When the (001) CsC$_{6}$O$_{3}$NH$_{4}$ surface (No. 14) is calculated with r2SCAN, the γ$_{surf}$ is 0.08 J/m^2.

When the (501) Sn$_{7}$Hf$_{3}$O$_{20}$ surface (No. 10) is calculated with r2SCAN, the γ$_{surf}$ is 1.26 J/m^2.

When the (110) TlZnO$_{5}$As surface (No. 58) is calculated with r2SCAN, the γ$_{surf}$ is 0.48 J/m^2.

When the (211) Ca$_{6}$GeO$_{8}$ surface (No. 225) is calculated with r2SCAN, the γ$_{surf}$ is 1.38 J/m^2.

We ran r²SCAN+rVV10 on the (11$\bar{2}$0) ordered In$_{0.5}$Al$_{1.5}$Te$_{3}$ surface (No. 145) (remark: perhaps lowered by a distortion) and found that its γ$_{surf}$ is 0.54 J/m^2.

When the (112) surface of Ag2CuPO4 (P1) is calculated with r2SCAN, the γ$_{surf}$ is 0.49 J/m^2.

When the (11$\bar{2}$0) ordered W$_{0.5}$Mo$_{0.5}$O$_{3}$ surface (No. 143) is calculated with r²SCAN+U, the γ$_{surf}$ is 0.71 J/m^2.

When the (0001) Rh$_{6}$Na$_{11}$KF$_{36}$ surface (No. 150) (another cut) is calculated with r2SCAN (remark: may be polar), the γ$_{surf}$ is 0.41 J/m^2.

We ran r²SCAN+rVV10 on the (10-17) surface of CaCdSe2 (R-3m) and found that its γ$_{surf}$ is 0.63 J/m^2.

When the (001) TaAlCsSi$_{2}$N$_{5}$ surface (No. 8) is calculated with r2SCAN, the γ$_{surf}$ is 0.06 J/m^2.

When the (041) NaSi$_{6}$N$_{4}$ surface (No. 9) is calculated with r2SCAN (remark: may be polar), the γ$_{surf}$ is 1.60 J/m^2.

When the (10$\bar{1}$1) Ta$_{8}$Sc$_{7}$N$_{16}$ surface (No. 164) is calculated with r2SCAN, the γ$_{surf}$ is 2.29 J/m^2.

When the (111) surface of Cu2NiSiTe4 (I-42m) is calculated with r2SCAN, the γ$_{surf}$ is 0.36 J/m^2.

When the (311) G-phase Ni$_{16}$Sc$_{6}$Ge$_{7}$ surface is calculated with r2SCAN, the γ$_{surf}$ is 1.99 J/m^2.

When the (01$\bar{1}$2) ZnBe$_{8}$Cu$_{3}$ surface (No. 160) is calculated with r2SCAN, the γ$_{surf}$ is 2.25 J/m^2.

We ran r2SCAN on the (301) Ir$_{4}$BaSb$_{12}$ surface (No. 204) and found that its γ$_{surf}$ is 0.82 J/m^2.